aqueous reaction of the HF₂⁻ ion with B(OH)₂-OSi(OH)₃ (a model cluster for borosilicate glass) that breaks the B–O bond, 3 further explicit waters, etchant at 1 mol/L, associative path by ωB97M-V/C-PCM//B3LYP-D4 (remark: this method missed its lab check) => G(product complex) − G(separated reactants) at 25 °C 12.0 kJ mol⁻¹
cubic TiN (Fm3̄m, no. 225), argon in an interstitial position, most stable site, Ar takes a site of N and pushes that atom out, Ar next to 6 N and 6 Ti, host N displaced off the lattice sites by r2SCAN => minimum Ar-N distance 2.31 Å, minimum Ar-Ti distance 2.33 Å, off-center displacement of Ar from the vacancy at the nearest ideal N site 0.22 Å
wurtzite GaN (P63mc), interstitial Cl, with the pure elements as reservoirs by rev-vdW-DF2 with HSE06 band edges (remark: a lower state may be missing; not checked against measurements) => formation energy ΔE_f with the Fermi level at the center of the bandgap 5.75 eV, most stable charge state with the Fermi level at midgap 1 e
amorphous indium gallium zinc oxide with an atomic ratio of In:Ga:Zn = 3:1:2, O atom (bonded to 1 In, 2 Ga and 1 Zn at 1.89 to 2.14 Å), defect-free, quenched sample 6 by r2SCAN with semicore states (remark: such values missed their lab check; a learned potential made the glass) => nuclear quadrupole coupling constant C_Q of ¹⁷O -2.10 MHz
a-InGaZnO₄, Ga atom (bonded to 5 O; 2.97 Å from the defect) at interstitial H (charge -1; as a hydroxyl; nearest metals Ga at 2.4 Å, Ga at 2.6 Å, Zn at 2.9 Å, In at 2.9 Å and Zn at 3.0 Å) by r2SCAN (remark: such values missed their lab check; a learned potential made the glass; it may ionize in a larger cell; metals trap two of the electrons, and in HSE06 such forms are almost never as stable as charge +1; includes a lasting rearrangement of the glass; the sign means little, as η is near 1) => C_Q(⁷¹Ga) 17.2 MHz, η (EFG) 0.98
reaction Al(C2H5)(EtCp)* → Al(EtCp)* + C2H5* on Al/Co-terminated CoAl(110) by optB88-vdW//rev-vdW-DF2 (remark: this method puts whole depositions too far uphill; the program warned about an electronic state) => reaction energy at infinite separation of the adsorbed species 0.19 eV
amorphous SiO₂ surface with an OH density of 4.1 nm⁻², reaction O-[C2H6ClSi]* + MoCl5 → O-MoCl4* + [C2H6ClSi]Cl at a full inhibitor layer of dichlorodimethylsilane (bound by SiMe2Cl2 + H* → SiC2H6Cl* + HCl; 2.8 per nm²), less one molecule per cell,, 1.45 nm² cell, gas at 10 Pa by transition-state theory on HSE06-D3(BJ)//r2SCAN+rVV10 (remark: not checked against measurements; from a constrained structure, not a true saddle; one patch of a glass that a learned potential made; the slab has a lower form; the true top may be higher; with estimated vibrations) => log₁₀ of the net reaction rate per surface site (s⁻¹) at 250 °C, side reactions ignored -5.9, log₁₀ of the net reaction rate per surface site (s⁻¹) at 400 °C, side reactions ignored -4.9, log₁₀ of the net reaction rate per surface site (s⁻¹) at 550 °C, side reactions ignored -4.1
a bilayer of WSSe (S-W-Se from the bottom) on MoSSe (S-Mo-Se from the bottom) in AbA BcB stacking, sites lettered from the bottom, anions in capitals, strained to a common lattice by LDA (remark: not checked against measurements) => vacuum-aligned VBM (upper-side vacuum) -4.712 eV, E_CBM w.r.t. the vacuum above the top surface -3.617 eV
CH₃CNCH₃* → CH₃NCCH₂* + H* on the Al-terminated RuAl(100) surface by harmonic transition-state theory on optB88-vdW//rev-vdW-DF2 (remark: the same calculation in rev-vdW-DF2 missed its lab check on barriers) => 200 °C forward rate constant, log10(k/s⁻¹) -0.5, 300 °C forward rate constant, log10(k/s⁻¹) 1.7, 400 °C forward rate constant, log10(k/s⁻¹) 3.3, log10 of the reverse reaction rate per site in s⁻¹ at unit coverages and 300 °C 3.0
one Y atom on free-standing monolayer 1T-SnS2 with two S vacancies, one in each face and as close as they can be by HSE06+rVV10 on r2SCAN+rVV10 geometries (remark: not checked against measurements; a trap on the path costs more to leave) => penetration barrier through the sheet from the landing site 1.43 eV
alpha-Ga2O3 (R-3c), Zn on Ga's site, charge -1, no free-carrier scattering, 1e20 defects/cm³, 300 K, relaxation-time approximation by r2SCAN + T-matrix and Boltzmann transport (remark: this method missed its lab check on dopants that give free carriers; the defect's scattering is probably a little low) => 50% accumulation frequency of the lattice thermal conductivity 2.6 THz, MFP at the 50% point of the phonon thermal conductivity accumulation function 69 nm
silicon–tungsten neutral-atom pair in isolation, lowest electronic state found, spin-unrestricted by scalar-relativistic r2SCAN => net number of unpaired electrons at 2.2 Å 4
reaction CH₂C* → CH₂* + C* on Al-terminated θ-CuAl₂(001) by rev-vdW-DF2 => breaking C–C bond length in the transition state 2.33 Å, transition-state imaginary-mode wavenumber with immobile slab atoms, sign dropped 312 cm⁻¹, net atomic Bader charges summed over the adsorbate in the transition state -3.10 e, E_ZPE(TS) − E_ZPE(IS) -0.08 eV
tetragonal RuO₂ (P4₂/mnm, no. 136), hydrogen diffusing interstitially, at the highest saddle for diffusion along [001], H next to 2 O by r2SCAN (remark: run without spin, though r2SCAN would give the crystal moments) => minimum H-O distance 1.20 Å, distance from H to the nearest ideal O lattice site 1.40 Å, H jump distance 1.68 Å
wurtzite ZnO with Li on 8.33% of the cation sites and Sc on 8.33% of the cation sites, stress-free, one quasi-random Zn40Li4Sc4O48 cell by r2SCAN+rVV10 => average Z*_Born(O) for directions perpendicular to c -2.07 e, mean Z*_∥(O), parallel to c -2.12 e
manganese–lutetium neutral-atom pair in isolation, lowest electronic state found, head-on collision, by centre-of-mass energy by scalar-relativistic r2SCAN (remark: not checked against measurements) => r_min at 1000 eV 0.624 Å, r_min at 3000 eV 0.4519 Å
Si adatom overlayer on Ir(211), 1.09 nm² cell by RPBE//rev-vdW-DF2 => average formation energy per adsorbate at a coverage of 0.9 nm⁻², relative to gas-phase SiH₄ and H₂ -2.07 eV, average formation energy per adsorbate at a coverage of 3.7 nm⁻², relative to gas-phase SiH₄ and H₂ -1.89 eV, average formation energy per adsorbate at a coverage of 5.5 nm⁻², relative to gas-phase SiH₄ and H₂ -1.64 eV, average formation energy per adsorbate at a coverage of 7.3 nm⁻², relative to gas-phase SiH₄ and H₂ -1.44 eV, average formation energy per adsorbate at a coverage of 9.1 nm⁻², relative to gas-phase SiH₄ and H₂ -1.30 eV, average formation energy per adsorbate at a coverage of 11.0 nm⁻², relative to gas-phase SiH₄ and H₂ -1.15 eV
gas-phase dissociative ionization e⁻ + InMe(nBu) → InMe⁺ + nBu + 2 e⁻ by B2GP-PLYP-D3(BJ)//ωB97X-D3(BJ) (remark: not checked against measurements) => thermochemical threshold at 0 K 8.19 eV
polar orthorhombic (Pca21) Hf₀.₅Zr₀.₅O₂ with Ba on 3.12% of the cation sites and compensating vacancies on 1.56% of the O sites, (111) film at 0% biaxial strain, one quasi-random Zr16Hf15BaO63 cell, single domain, axis 1 the long one and 3 along the polarization as counted from fluorite by LDA (remark: not checked against measurements) => d33,f along the film normal -2.26 pm/V
pristine CoSi₂(111) terminated by a complete Si–Co–Si triple layer, surface Si atom (bonded to 3 Co and 2 Si, and to C of the adsorbate; level with the adsorbate-free surface's top heavy atom; one of 2 alike) beside intact adsorbed thiophene, coverage 0.91 per nm² by RPBE ΔSCF on r2SCAN+rVV10 geometries (remark: its lab check passed, but had no case like this) => Si 2p3/2 core-level binding energy relative to E_F (calibrated against one experimental peak) 99.33 eV, ΔBE(Si 2p3/2) vs. the substrate peak -0.17 eV
gas-phase dissociative ionization e⁻ + HfF2(NMe2)2 → HfF(NMe2)2⁺ + F + 2 e⁻ by ωB97M-V//ωB97X-D3(BJ) (remark: not checked against measurements) => thermochemical threshold at 0 K 12.96 eV
MeOH adsorbed on bare Ta(110), coverage 0.81 per nm², intact by r2SCAN+rVV10 (remark: at best metastable, as a reacted form is lower in r2SCAN+rVV10) => surface deformation energy 0.10 eV, adsorbate distortion energy 0.07 eV, interaction energy (E_int) of the distorted fragments, adsorbate and surface -1.28 eV, non-local dispersion part of the adsorption energy -0.25 eV, zero-point vibrational energy difference upon adsorption 0.03 eV, largest harmonic wavenumber of the adsorbed species 3394 cm⁻¹
4H-SiC (P63mc), N on C's site, on the 2b site with 4 Si neighbours at a mean 1.88 Å by DD-RSH-CAM (remark: this method missed its lab check) => highest stable charge state 1 e, lowest stable charge state 0.00 e
interstitial H in amorphous In-Ga-Sn-Zn oxide (In:Ga:Sn:Zn = 2:1:1:2), charge -1, as a hydroxyl whose O is bonded to Sn at 2.11 Å, Sn at 2.39 Å, with the next O 1.96 Å from H by r2SCAN (remark: a learned potential made the glass; this method's wavenumbers just missed their lab check) => harmonic vibrational frequency of the O-H stretch 3620 cm⁻¹, interatomic distance of the O–H bond 0.972 Å, QTAIM charge of H 0.59 e